compound & symmetry & functional & result \\
\hline
Si$_3$H & R-3m & r2SCAN+rVV10 & ⟨q$_{Bader}$⟩(Si) 0.22 e; ⟨q$_{Bader}$⟩(H) -0.66 e \\
Al$_2$Ge$_2$O$_7$ & C2/m & r²SCAN & ⟨q$_{Bader}$⟩(Al) 2.59 e; ⟨q$_{Bader}$⟩(Ge) 2.57 e; ⟨q$_{Bader}$⟩(O) -1.48 e \\